Q: What does r2SCAN give for Ga$_2$Pt$_3$Y (P6mm, #183)?
A: The calculated density is 12.72 g/cm3, the energy of cohesion is 5.45 eV per atom and the D(E$_F$) is 0.34 per eV per atom.

Task: estimate the r2SCAN+rVV10 result for Li2SiO3 (Cmc21).
Answer: calculated density 2.58 g/cm3, energy above the lowest-energy combination of other phases -45 meV per atom and energy of cohesion 5.53 eV per atom
Experiment gives Li2SiO3 (Cmc21) a density of 2.52 g/cm³.

Q: What does r2SCAN+rVV10 give for Ba2SbBr (R-3m)?
A: The calculated density is 4.76 g/cm3, the energy above the lowest-energy combination of other phases is 12 meV per atom and the energy of cohesion is 3.98 eV per atom.

Task: estimate the PBE result for Fe$_2$O (Pn$\bar{3}$m, #224).
Answer: calculated density 5.44 g/cm3, energy of cohesion 4.67 eV per atom and D(E$_F$) 0.42 per eV per atom

Q: What does PBE give for WK$_2$O$_4$ (C2/m, #12)?
A: The calculated density is 4.00 g/cm3, the energy above the lowest-energy combination of other phases is -130 meV per atom and the energy of cohesion is 5.46 eV per atom.
In experiments on WK2O4 (C2/m), the density is 4.208 g/cm³ (monoclinic).

Task: estimate the r2SCAN+U result for CrLi$_2$O$_3$ (P$\bar{1}$, #2).
Answer: calculated density 3.26 g/cm3

Q: What does r2SCAN+rVV10 give for vacancy-ordered double perovskite TiRb$_2$Br$_6$?
A: The calculated density is 4.13 g/cm3, the energy above the lowest-energy combination of other phases is -68 meV per atom and the energy of cohesion is 3.43 eV per atom.

Task: estimate the PBE result for GdKCs$_4$O$_4$ (R3, #146).
Answer: calculated density 4.23 g/cm3, energy above the lowest-energy combination of other phases 89 meV per atom and energy of cohesion 3.56 eV per atom

Q: What does r2SCAN give for MnO(SO$_4$)·H$_2$O (C2, #5)?
A: The calculated density is 2.99 g/cm3, the energy above the lowest-energy combination of other phases is 33 meV per atom and the energy of cohesion is 4.20 eV per atom.

Task: estimate the PBE result for SnHgAs$_2$ (I$\bar{4}$2d, #122).
Answer: calculated density 6.56 g/cm3, energy above the lowest-energy combination of other phases 19 meV per atom, energy of cohesion 2.34 eV per atom and D(E$_F$) 0.016 per eV per atom

Q: What does r2SCAN+rVV10 give for Nb$_6$TaC (Cm, #8)?
A: The calculated density is 9.46 g/cm3, the energy above the lowest-energy combination of other phases is 56 meV per atom, the energy of cohesion is 7.28 eV per atom and the D(E$_F$) is 0.84 per eV per atom.

Task: estimate the r2SCAN result for K2NaYP2 (P-4m2).
Answer: calculated density 2.42 g/cm3, energy above the lowest-energy combination of other phases 45 meV per atom and energy of cohesion 3.13 eV per atom

Q: What does r2SCAN give for Be$_2$Ni$_2$Lu (I4/mmm, #139) (without spin polarization)?
A: The calculated density is 8.26 g/cm3, the energy of cohesion is 4.60 eV per atom and the D(E$_F$) is 0.41 per eV per atom.

Q: What does rev-vdW-DF2 give for NaSn2As2 (R-3m)?
A: The calculated density is 5.20 g/cm3, the energy above the lowest-energy combination of other phases is -30 meV per atom and the D(E$_F$) is 0.34 per eV per atom.

Q: What does r2SCAN+rVV10 give for Zr$_2$N$_2$Se (P$\bar{3}$m1, #164)?
A: The calculated density is 6.31 g/cm3, the energy above the lowest-energy combination of other phases is 13 meV per atom and the energy of cohesion is 6.78 eV per atom.

Q: What does r2SCAN+U give for Ni$_2$Sr$_7$O$_{12}$ (R32, #155)?
A: The calculated density is 5.06 g/cm3, the energy above the lowest-energy combination of other phases is 115 meV per atom and the D(E$_F$) is 0.25 per eV per atom.